Task: estimate the DD-PBE0 result for hydrogen interstitial (H_i) in amorphous In-W oxide with In:W = 14:1 (sample #2 (156 atoms), Fermi level at the CBM, relative to ½H$_{2}$) (remark: a learned potential made the glass; the activation energy is too high, to judge by measurements on In-Ga-Zn oxides).
Answer: ΔE$_{f}$(min) + ΔE$_{m}$(long-range) for charge state +1 0.21 eV

Task: estimate the HSE06 (relaxed in HSE06) result for H interstitial in amorphous In-Sn-Zn-O (In:Sn:Zn = 3:1:2) (sample #6 (145 atoms), Fermi level at the CBM, relative to ½H$_{2}$) (remark: a learned potential made the glass; the activation energy is too high, to judge by measurements on In-Ga-Zn oxides).
Answer: ΔE$_{f}$(min) + ΔE$_{m}$(long-range) for charge state +1 0.02 eV

Q: What does HSE06 give for hydrogen interstitial (H_i) in amorphous In-Ti oxide with In:Ti = 5:1 (sample #1 (155 atoms), Fermi level at the CBM, relative to ½H$_{2}$) (remark: a learned potential made the glass; the activation energy is too high, to judge by measurements on In-Ga-Zn oxides; the highest saddle's energy is only estimated)?
A: The ΔE$_{f}$(min) + ΔE$_{m}$(long-range) for charge state +1 is 0.17 eV.

Q: What does HSE06 give for hydrogen interstitial (H_i) in amorphous In-W oxide with In:W = 5:1 (sample #5 (165 atoms), Fermi level at the CBM, relative to ½H$_{2}$) (remark: a learned potential made the glass; the activation energy is too high, to judge by measurements on In-Ga-Zn oxides)?
A: The ΔE$_{f}$(min) + ΔE$_{m}$(long-range) for charge state +1 is 0.36 eV.

Q: What does HSE06 (relaxed in HSE06) give for interstitial H in amorphous In-Ga-Zn oxide (In:Ga:Zn = 5:1:3) (168-atom sample no. 6, Fermi level at the conduction band minimum, against ½H2) (remark: a learned potential made the glass; the activation energy is too high, to judge by measurements)?
A: The ΔE$_{f}$(min) + ΔE$_{m}$(long-range) for charge state +1 is 0.03 eV.

Task: estimate the HSE06 result for H interstitial in amorphous In-Ga-Zn-O (In:Ga:Zn = 2:1:2) (sample #1 (161 atoms), Fermi level at the CBM, relative to ½H$_{2}$) (remark: a learned potential made the glass; the activation energy is too high, to judge by measurements).
Answer: ΔE$_{f}$(min) + ΔE$_{m}$(long-range) for charge state +1 0.11 eV